cubic SnZnF6 (space group Fm-3m) | PBEsol+D3(BJ)-ATM | E_form: -2.4 eV/atom
cubic AlRhRuHf (space group F-43m) | PET-OMAD-S (machine-learned potential) | E_form: -0.9 eV/atom
monoclinic In2AlRhMg2 (space group C2/m) | HSE06 | E_form: -0.3 eV/atom
Zr3FeRh2 (space group P4/mmm) | PET-OMat-S (machine-learned potential) | E_form: -0.6 eV/atom
Tl4IrO4 (space group C2/m) | HSE06 | E_form: -0.6 eV/atom
rhombohedral InV2N (space group R-3m) | SCAN (remark: doubtful: it includes the strain energy of another functional's geometry) | E_form: -0.7 eV/atom
orthorhombic TiNbTaN3 (space group Amm2) | vdW-DF3-opt1 (remark: doubtful: it includes the strain energy of another functional's geometry) | E_form: -1.5 eV/atom
SiC2N4 (space group Pn-3m) | PBEsol | E_form: -0.2 eV/atom
SrRhGa6 (space group P4/mmm) | r²SCAN | E_form: -0.5 eV/atom
orthorhombic ordered Si0.5Ge0.125Sn0.375 (space group Cmm2) | rev-vdW-DF2 (remark: doubtful: it includes the strain energy of another functional's geometry) | E_form: 0.1 eV/atom
tetragonal PtScY (space group P4/nmm) | rSCAN | E_form: -1.0 eV/atom
orthorhombic Cd6MgO7 (space group Imm2) | LDA | E_form: -1.3 eV/atom
tetragonal Zn2IrSc (space group I4/mmm) | optB86b-vdW (remark: doubtful: it includes the strain energy of another functional's geometry) | E_form: -0.6 eV/atom
hexagonal KICl2 (space group P63/mmc) | SCAN+rVV10 | E_form: -1.4 eV/atom
monoclinic SnCSi6 (space group Cm) | optB86b-vdW (remark: doubtful: it includes the strain energy of another functional's geometry) | E_form: 0.3 eV/atom
orthorhombic VGaO4 (space group Cmcm) | LDA (remark: doubtful: it includes the strain energy of another functional's geometry) | E_form: -2.5 eV/atom